Computed values

r2SCAN meta-GGA run on LiAu4Sn [F-43m] finished: density = 12.80 g/cm³, mean distance to the nearest neighbour = 2.910 Å, lattice constant a = 7.796 Å, mean distance from the Li site to its 16 nearest neighbours = 3.267 Å
r2SCAN meta-GGA run on W4GeC2As [P-6m2] finished: density = 14.03 g/cm³, mean distance to the nearest neighbour = 2.274 Å, lattice constant a = 3.215 Å, lattice constant c = 11.99 Å, mean distance from the W site to its 3 nearest neighbours = 2.142 Å
DFT (PBEsol) run on Be2Pb3S3Se2 [Imm2] finished: density = 6.611 g/cm³, mean distance to the nearest neighbour = 2.523 Å, lattice constant a = 3.688 Å, lattice constant b = 5.630 Å, lattice constant c = 21.62 Å, mean distance from the Be site to its 6 nearest neighbours = 2.701 Å
r2SCAN+rVV10 run on GaIn3P2Sb2 [Pm] finished: density = 5.293 g/cm³, mean distance to the nearest neighbour = 2.553 Å, lattice constant a = 7.024 Å, lattice constant b = 4.271 Å, lattice constant c = 7.527 Å, β of the conventional cell = 90.33 °
DFT (PBEsol) run on WFe2Pt [I-4m2] finished: density = 15.77 g/cm³, mean distance to the nearest neighbour = 2.614 Å, lattice constant a = 3.697 Å, lattice constant c = 7.560 Å, mean distance from the W site to its 12 nearest neighbours = 2.634 Å
DFT (PBEsol) run on FeCo5Zn2 [I4/mmm] finished: density = 9.020 g/cm³, mean distance to the nearest neighbour = 2.408 Å, lattice constant a = 3.928 Å, lattice constant c = 11.49 Å, mean distance from the Zn site to its 8 nearest neighbours = 2.485 Å
r2SCAN meta-GGA run on B7NAs6 [I-4m2] finished: density = 5.109 g/cm³, mean distance to the nearest neighbour = 2.000 Å, lattice constant a = 3.290 Å, lattice constant c = 32.38 Å, mean distance from the As site to its 4 nearest neighbours = 2.042 Å
r2SCAN meta-GGA run on Mg5Pd3 [Cmmm] finished: density = 5.439 g/cm³, mean distance to the nearest neighbour = 2.752 Å, lattice constant a = 6.785 Å, lattice constant b = 8.952 Å, lattice constant c = 4.431 Å, mean distance from the Pd site to its first shell of neighbours = 2.936 Å